{"compound": "tetragonal YRuRh2C", "space_group": "P4/mmm", "method": "r2SCAN", "enthalpy of formation [eV/atom]": -0.46}